First-principles data

According to LAK on r2SCAN geometries, a Ga atom (neighbours O at 1.85, 1.87 and 1.87 Å; nearest metal Ga at 2.66 Å; 1.19 Å from the defect) with the most spin in its sphere at an O vacancy holding one H (charge 0; as H on metal; the missing O was bonded to 3 Ga; nearest metals Ga at 1.2 Å, Ga at 1.8 Å, Ga at 2.5 Å, Ga at 3.1 Å and Ga at 3.2 Å) in amorphous Ga2O3 (remark: not checked against measurements; a learned potential made the glass; the isotropic part lacks core polarization; this form is never the stable one in HSE06) has an isotropic ⁶⁹Ga hyperfine coupling of 2398 MHz, a principal ⁶⁹Ga hyperfine value (smallest in size) of 2310 MHz, a principal ⁶⁹Ga hyperfine value (middle in size) of 2312 MHz and a principal ⁶⁹Ga hyperfine value (largest in size) of 2571 MHz. At the HSE06 on r2SCAN geometries level, a Ga atom (neighbours O at 1.89, 1.93, 1.94, 1.99 and 2.06 Å; nearest metal Zn at 2.69 Å; 3.8 Å from the defect) at an O vacancy (charge +1; the missing O was bonded to 3 Ga; nearest metals Ga at 1.6 Å, Ga at 1.7 Å, Ga at 2.6 Å, Ga at 3.3 Å and Ga at 3.4 Å) in amorphous gallium-zinc oxide (5:1 Ga:Zn) (remark: not checked against measurements; a learned potential made the glass; the structure isn't a minimum in HSE06; this method's Ga and In couplings were 30 to 70% too small in two measured radicals; the isotropic part lacks core polarization; this form is never the stable one in HSE06) shows an isotropic ⁶⁹Ga hyperfine coupling of -9.7 MHz, a principal ⁶⁹Ga hyperfine value (smallest in size) of -9.2 MHz, a principal ⁶⁹Ga hyperfine value (middle in size) of -9.8 MHz and a principal ⁶⁹Ga hyperfine value (largest in size) of -10.0 MHz. According to LAK on r2SCAN geometries, a Ga atom (neighbours O at 1.83, 1.83 and 1.85 Å; nearest metal Zn at 3.03 Å; 1.85 Å from the defect) with the most spin in its sphere at an O vacancy (charge +1; the missing O was bonded to 1 In, 1 Ga and 1 Zn; nearest metals Ga at 1.9 Å, Zn at 2.3 Å, In at 2.5 Å, Zn at 3.2 Å and In at 3.4 Å) in amorphous InGaZnO4 (remark: not checked against measurements; a learned potential made the glass; it may ionize in a larger cell; the isotropic part lacks core polarization; this form is never the stable one in HSE06) has an isotropic ⁶⁹Ga hyperfine coupling of 1941 MHz, a principal ⁶⁹Ga hyperfine value (smallest in size) of 1874 MHz, a principal ⁶⁹Ga hyperfine value (middle in size) of 1875 MHz and a principal ⁶⁹Ga hyperfine value (largest in size) of 2072 MHz.